DFT results

| compound | symmetry | case | method | remark | result | experimental value |
|---|---|---|---|---|---|---|
| EuMg2N2 | P-3m1 | - | DFT (r2SCAN) | - | formation enthalpy -0.92 eV/atom | - |
| ZnO doped to 10^18 cm⁻³ with lithium, grown at 1300 °C in 10^0 bar of hydrogen with the anion chemical potential a fraction 0.9 of the way from the anion-poor to the anion-rich limit, and subsequently annealed at 750 °C | - | - | HSE (33% exact exchange) with charged-cell correction | hydrogen from H2 or its compound with the anion, whichever gives it the lower chemical potential | acceptor level above the valence band maximum 0.499 eV | - |
| Dy2TeO6 | P321, No. 150 | - | DFT (r2SCAN) | 4f moments left out | magnetic moment 0.00 μB/atom | - |
| intermetallic Sr5Al9 | R-3m, No. 166 | - | DFT (PBE) | - | formation enthalpy -0.26 eV/atom | - |
| copper deposited at 0.1 monolayers per second on the (100) face of copper at 325 K and +2% strain | - | - | DFT (PBE) | - | terrace diffusion barrier 0.589 eV; step-descent barrier 0.601 eV | - |
| SrNd4S5F4 | P4/nmm, No. 129 | - | DFT (r2SCAN) | 4f moments left out | magnetic moment 0.00 μB/atom | - |
| Cu2MgTe2 | P-3m1 | - | DFT (r2SCAN) | - | density 6.19 g cm⁻³; signed distance to the hull of all other phases (positive above) 113 meV per atom; cohesive energy (E_coh) 3.16 eV/atom | - |
| intermetallic LaZrRh2 | Pm-3m, No. 221 | - | r2SCAN+rVV10 | - | cell volume per atom 20.0 Å^3/atom | - |
| lanthanum thorium nitride (La2ThN3) | P-3m1, No. 164 | - | DFT (PBE) | - | magnetic moment 0.00 μB/atom | - |
| potassium copper sulfide (KCu5S3) | Pmma, No. 51 | - | DFT (r2SCAN) | - | cell volume per atom 17.6 Å^3/atom | - |
| cesium scandium bromide (Cs3Sc2Br9) | P6_3/mmc, No. 194 | - | r2SCAN+rVV10 | - | formation enthalpy -2.08 eV/atom | - |
| Ge (top layer: 30 nm, [As] = 2×10¹⁹ cm⁻³, substrate: [Ga] = 1×10¹⁷ cm⁻³, anneal: 20 s at 830 °C) | - | - | VASP (r2SCAN) with the Fermi model | - | active dopant conc. (surface) 0.177 10¹⁹ cm⁻³ | - |
| LaRuGe3 | I4mm | (101) surface | DFT (r2SCAN) | - | surface formation energy 1.29 J m⁻² | - |
| CrIBr2 | C2/m, No. 12 | - | r2SCAN+rVV10 | - | formation enthalpy -0.93 eV/atom | CrIBr2 (phase not stated): formation enthalpy = -79 kcal/mol (298 K) |
| strontium silver germanide (SrAg2Ge2) | I4/mmm, No. 139 | - | DFT (PBE) | - | magnetic moment 0.00 μB/atom | - |
| intermetallic LiBaIr | P6_3/mmc, No. 194 | - | DFT (PBE) | - | density 7.83 g cm⁻³; signed distance to the hull of all other phases (positive above) 187 meV per atom; cohesive energy (E_coh) 3.59 eV/atom; density of states at the Fermi level 0.12 per eV per atom | - |
| SrUO4 | R-3m | (01-12) surface | r2SCAN+rVV10 | - | ionization potential (IP) 6.31 eV | - |
| copper gallium telluride (CuGa5Te8) | P-42m, No. 111 | - | r2SCAN+rVV10 | - | magnetic moment 0.00 μB/atom | - |
| KNdTe2 | R-3m | - | r2SCAN+rVV10 | - | formation enthalpy -1.68 eV/atom | - |
| intermetallic LaPt3 | Pm-3m, No. 221 | - | DFT (r2SCAN) | - | magnetic moment 0.00 μB/atom | - |
| SmTiO3Cl | C2/m, No. 12 | - | DFT (r2SCAN) | 4f levels left out | calculated energy gap 3.77 eV | - |
| α-ZrNBr | - | - | rev-vdW-DF2 | - | formation enthalpy -1.73 eV/atom | - |
| barium manganese copper phosphide (BaMnCuP2) | I-4m2, No. 119 | - | r2SCAN+rVV10 | - | calculated energy gap 0.00 eV | - |
| Ag4O(SeO4) | I-4 | - | DFT (r2SCAN) | - | formation enthalpy -0.39 eV/atom | - |